First-principles data

Task: estimate the LC-ωPBE-D3(BJ)/SMD//B3LYP-D4 result for aqueous-phase scission of the germanium–oxygen bond in Ge(OH)3-OGeH3 (a molecular model for GeO2) by the HF2⁻ ion (plus 3 explicit H2O, etchant conc. 1 M, proceeding associatively) (remark: this method missed its lab check).
Answer: free energy of the pre-reaction complex with respect to the isolated reactants at 25 °C 18.0 kJ mol⁻¹, activation free energy from the separated reactants to the first transition state (Ge–F bond formation) at 25 °C 46.2 kJ mol⁻¹, ΔG for forming the first intermediate, an adduct, from the separate reactants at 25 °C 17.7 kJ mol⁻¹, relative free energy of the second transition structure (H transfer) at 25 °C, with the sum of the isolated reactants set to zero 32.2 kJ mol⁻¹, relative free energy at 25 °C of the adduct formed as the second intermediate, with the sum of the isolated reactants set to zero 16.3 kJ mol⁻¹ and Gibbs free energy of TS3 (Ge-O bond cleavage) relative to the separated reactants at 25 °C 28.6 kJ mol⁻¹

Task: estimate the ωB97M-V/SMD//B3LYP-D4 result for the aqueous reaction of water with the HfO2 model cluster Hf(OH)3-OHf(OH)3 that breaks the Hf–O bond (extra explicit H2O: 3, medium: pure water, reaction: hydrolysis) (remark: this method missed its lab check; includes the metal's uptake of water; the metal may hold too few waters; forms with a further bridge, which can be much lower, were left out).
Answer: free energy of the pre-reaction complex with respect to the isolated reactants at 25 °C -113.4 kJ mol⁻¹, activation free energy ΔG‡ for breaking the Hf-O bond at 25 °C (referenced to infinitely separated reactants) -47.6 kJ mol⁻¹ and free energy of the product complex with respect to the isolated reactants at 25 °C -67.6 kJ mol⁻¹